We ran DFT (LDA) on monoclinic SrAlSiO₄F [C2/c, monoclinic] (remark: doubtful) and found that its hole effective mass (harmonic mean over directions) is 1.998 m₀.
When Mg2Zn3O5 [Imm2] is calculated with DFT (r2SCAN), the hole effective mass (harmonic mean over directions) is 1.239 m₀.
We ran MVS on orthorhombic Rb₃TaSe₂Po₂ [Fmm2, orthorhombic] and found that its hole effective mass (harmonic mean over directions) is 0.921 m₀.
We ran DFT-PBEsol on tetragonal lead indium tantalate [P4/mmm, tetragonal] (remark: doubtful) and found that its hole effective mass (harmonic mean over directions) is 0.681 m₀.
When rhombohedral InBAl₃N₅ [R3m, rhombohedral] is calculated with MN15-L, the hole effective mass (harmonic mean over directions) is 0.676 m₀.
When SrSc2O4 [C2/m] is calculated with rVV10 (remark: doubtful), the hole effective mass (harmonic mean over directions) is 3.123 m₀.
We ran DFT (r2SCAN) on monoclinic lutetium pyrosilicate [P2₁/c, monoclinic] (remark: doubtful) and found that its hole effective mass (harmonic mean over directions) is 1.889 m₀.
When ZnAlPO [Pca21] is calculated with DFT (r2SCAN), the hole effective mass (harmonic mean over directions) is 0.798 m₀.
We ran optPBE-vdW on monoclinic Sc₅AlN₆ [P2/m, monoclinic] (remark: doubtful: the gap is so narrow that the bands may be inverted) and found that its hole effective mass (harmonic mean over directions) is 0.362 m₀.
We ran HLE16 on tetragonal SbTaO₄ [I4₁/a, tetragonal] and found that its hole effective mass (harmonic mean over directions) is 1.239 m₀.
When trigonal Ca₂VI₆ [P3̄1m, trigonal] is calculated with r²SCAN+D3(BJ)-ATM (remark: doubtful), the hole effective mass (harmonic mean over directions) is 3.120 m₀.
We ran vdW-DF2 on triclinic ZnInAlSeTe₃ [P1, triclinic] and found that its hole effective mass (harmonic mean over directions) is 0.250 m₀.